Computed values

Ca2NiO3F [P4/nmm] | hybrid DFT (HSE06) (remark: doubtful) | computed band gap 0.53 eV
Ir2AgCu4 [R3m, #160] | DFT-PBEsol | volume 13.1 Å³ per atom
ReWZr2S8 [P3m1, #156] | HSE06+D3(BJ) | energy of formation -1.10 eV per atom
HfZr3Ti3Ga [P3m1, #156] | OFR2 (remark: doubtful: it includes the strain energy of another functional's geometry) | energy of formation -0.06 eV per atom
C2H6Br5SeTa [Cmc2_1, #36], +1.6% equibiaxial strain in (100) | mBEEF (remark: doubtful) | mean electron mass 4.47 electron masses
V2SSe3 [Pmn2_1, #31], -1.5% equibiaxial strain in (001) | PBEsol+DMFT | largest lasting moment of a d shell in the paramagnet 0.618 μB | largest instantaneous moment of a d shell 1.907 μB | mass enhancement of the quasiparticles 1.566
CoOF [P4_12_12, #92], udud magnetic order | DFT-PBEsol | mean distance to the nearest neighbour 1.836 Å
PtTe2O8 [C2/m, #12] | DFT (LDA) (remark: doubtful: it includes the strain energy of another functional's geometry) | energy of formation -0.61 eV per atom
ScAg2O4 [I41/a], -1% biaxial strain in the (001) plane | PET-OMat-S (machine-learned potential) | volume 11.7 Å³ per atom
Sr3MnO [Pm-3m, #221] | vdW-DF2 | bulk modulus 34 GPa
CrCo2CuN [P4/mmm, #123] | DFT-PBEsol | volume 10.2 Å³ per atom
CdTe, strained +1.5% in shear between [001] and [110] | DFT-PBEsol | computed smallest direct gap 0.603 eV [lab value: unstrained CdTe (zincblende, F-43m): band gap 1.49 eV (298 K, direct)]
YTaO4 [P-4m2, #115], external pressure of 7.5 GPa | HSE06@PBE | computed band gap 4.34 eV [lab value: YTaO4 (phase not stated) at ambient pressure: optical gap 5.0 eV (luminescence excitation spectrum)]
Ta3Nb2CrC6 [P3m1, #156], under uniaxial strain of -3% in the [1-100] direction | DFT (LDA) | net moment 0.12 μB per atom
SrAuIn [Pnma, #62], +2.25% equibiaxial strain in (001) | hybrid DFT (HSE06) | density of states within about 0.4 eV of the Fermi level 0.406 states/eV per atom | energy relative to the unstrained cell 4.202 meV/atom | mean in-plane stress, positive in tension 1.107 GPa
BaPbAu2As2 [P-3m1, #164], +0.8% equibiaxial strain in (11-20) | DFT-PBEsol | volume 24.8 Å³ per atom